DFT results

formula; symmetry; theory; crystallographic density Dx [g/cm^3]; energy relative to competing phases [meV per atom]; cohesion energy [eV atom⁻¹]
stannite CuGaSe4Zn2; I-42m; r2SCAN+rVV10; 5.48; 4; 3.36
monoclinic perovskite BiO3Sc; -; r2SCAN+rVV10; 7.40; 18; 5.65